Calculated properties

Task: estimate the BEEF-vdW result for ordered ZrSe0.5S0.5 (Imma, No. 74).
Answer: ΔH_f -1.31 eV atom⁻¹

Q: What does DFT-r2SCAN give for YAuO2 (P63/mmc, No. 194)?
A: The lowest zone-center optical phonon frequency (negative if imaginary) is 26.32 cm⁻¹, the mean electronic dielectric constant ε_∞ is 5.118, the orientationally averaged refractive index in the long-wavelength limit is 2.262 and the signed birefringence (n_ε − n_ω) is -0.105.

Q: What does DFT-r2SCAN give for TaRuSb (F-43m, No. 216) (under uniaxial strain of +1.2% in the [001] direction)?
A: The ρ is 11.44 g cm⁻³, the average nearest-neighbour interatomic distance is 2.670 angstrom, the distance from tantalum to the closest atom in its first coordination shell is 2.670 angstrom, the longest Ta–X distance (X = first-shell neighbor) is 2.670 angstrom and the avg. transverse strain ε_T is -0.386 %.

Q: What does SevenNet-l3i5 (machine-learned potential) give for L12 Fe3Ge ((001) in-plane biaxial strain of +1.6%)?
A: The E_strain is 1.900 meV/atom and the mean in-plane stress σ_∥ (positive = tensile) is 1.376 GPa.

Q: What does DFT-r2SCAN give for ZrAgCd2 (P4/mmm, No. 123)?
A: The V/N is 20.4 Å^3/atom.

Q: What does PET-MAD-S 1.6 (machine-learned potential) give for ordered Mg0.5Hg0.5S (I-42d, No. 122)?
A: The V/N is 24.3 Å^3/atom.

Task: estimate the HISS result for Ag3NbS2TeSe (Cm) (-1% biaxial strain in the (001) plane).
Answer: computed bandgap energy 2.32 eV

Q: What does DFT-r2SCAN give for B3N2As (I-4m2) (+2.25% uniaxial strain along [110]) (remark: doubtful: two programs disagree under PBEsol)?
A: The 300 K lattice thermal conductivity (LTC) transverse to the c axis is 84.64 W/mK.

Task: estimate the rSCAN result for ScAgCd2 (Fm-3m, No. 225) ((111) in-plane biaxial strain of +1.6%).
Answer: near-Fermi-level density of states (DOS, window half-width ≈ 0.2 eV) 0.444 states/eV per atom and avg. Fermi velocity v_F 5.955 10⁵ m/s

Q: What does r²SCAN+SOC give for Ba2AgAuAs2 (P-6m2)?
A: The near-Fermi-level density of states (DOS, window half-width ≈ 0.2 eV) is 0.020 states/eV per atom.

Q: What does rSCAN give for NaLi2BiCl6 (R3) (remark: doubtful: it includes the strain energy of another functional's geometry)?
A: The ΔH_f is -1.70 eV atom⁻¹.

Task: estimate the LC-ωPBE result for ordered FrBr0.75I0.25 (Cmmm, No. 65).
Answer: computed bandgap energy 9.47 eV

Task: estimate the DFT-HSE06 result for Al4NPSb2 (Pm, No. 6) (at the lattice parameters of Al4NPAs2).
Answer: near-Fermi-level density of states (DOS, window half-width ≈ 0.2 eV) 0.067 states/eV per atom

Task: estimate the MACE-MPA-0 (machine-learned potential) result for AgMg4Zn (Cmmm, No. 65).
Answer: Debye characteristic temperature from elastic data 257.0 K

Task: estimate the optB86b-vdW result for Sc2WC2 (C2/c, No. 15) (remark: doubtful: it includes the strain energy of another functional's geometry).
Answer: ΔH_f -0.57 eV atom⁻¹

Q: What does DFT-PBEsol give for AgYSSe (R3m, No. 160)?
A: The m_e* is 1.03 mₑ.

Task: estimate the r²SCAN+SOC result for Lu3TeS2 (P-3m1, No. 164) (at the lattice parameters of La3TeS2).
Answer: near-Fermi-level density of states (DOS, window half-width ≈ 0.2 eV) 0.639 states/eV per atom

Task: estimate the DFT-PBEsol result for YMo2Al4 (I4/mmm, No. 139).
Answer: resistivity ρ at 300 K 23.8 μΩ-cm

Q: What does OFR2 give for W2Ta (Cmmm, No. 65)?
A: The near-Fermi-level density of states (DOS, window half-width ≈ 0.2 eV) is 0.433 states/eV per atom.

Q: What does DFT-PBEsol give for Mg2TiCu (I4/mmm, No. 139)?
A: The ΔH_f is 0.04 eV atom⁻¹.

Task: estimate the Hartree-Fock result for LiYS2 (I41/amd, No. 141).
Answer: computed bandgap energy 9.27 eV

Task: estimate the DFT-r2SCAN result for TaNb2Ru (F-43m).
Answer: resistivity ρ at 300 K 10.1 μΩ-cm

Task: estimate the MACE-MPA-0 (machine-learned potential) result for Pb2TaO4 (I4/mmm, No. 139) (under an applied pressure of 2 GPa).
Answer: V/N 15.6 Å^3/atom

Q: What does DFT-r2SCAN give for B3N2P (I-4m2, No. 119) (under an applied pressure of 9 GPa) (remark: without LO-TO splitting)?
A: The highest optical phonon frequency at Γ is 1080 cm⁻¹.